Calculated properties

compound & space group & case & method & remark & result \\
\hline
Hf₆TeSe₃ & #38 & (001)-plane biaxial strain: +0.5% & r2SCAN+rVV10 & - & DOS near E_F (about ±0.2 eV) 0.326 states/eV per atom; E_strained − E_unstrained 0.868 meV atom⁻¹; mean in-plane stress σ_∥ (positive = tensile) 1.256 GPa \\
In₃Ga₅P₂As₆ & #160 & at a pressure of 1 GPa & DFT (PBEsol) & - & lowest optical phonon frequency at Γ (imaginary shown as negative) 25.58 cm^-1 \\
SrAl₄O₇ & #15 & - & DFT (r2SCAN) & - & static dielectric constant 7.2 \\
Ta2TiWC3 & R3m & - & DFT (PBEsol) & - & compression modulus 292 GPa \\
Ir3Ge & I4/mcm & - & DFT (r2SCAN) & - & single-crystal elastic constant C33 497.4 GPa; single-crystal elastic constant C44 105.4 GPa; Poisson's ratio (Voigt–Reuss–Hill average) 0.326; longitudinal sound velocity v_l (polycrystalline) 4.977 km s⁻¹; polycrystalline shear wave velocity 2.527 km s⁻¹; θ_D from the mean sound velocity 347.1 K \\
TiIrCdAl & #216 & - & rev-vdW-DF2 & doubtful: it includes the strain energy of another functional's geometry & ΔE_f -0.40 eV per atom \\
NiPbO₃ & #148 & - & hybrid DFT (HSE06) & doubtful: it relaxed to a cell whose proportions differ from the given one's by over 8% & calculated bandgap energy 2.11 eV \\
C₄S₆ & #14 & - & r2SCAN+D3(BJ) & without LO-TO splitting & highest optical phonon frequency at Γ 1434 cm^-1 \\